DFT results

At the DFT (r2SCAN) level, Rh2Au3Zn4 [P-3m1] shows an interband contribution to ε2 at 3 eV of 11 and an interband contribution to ε2 at 5 eV of 7.6.
At the DFT (r2SCAN) level, Y6SbP4 [Cmcm] shows a calculated SOC-corrected band gap of 0.00 eV.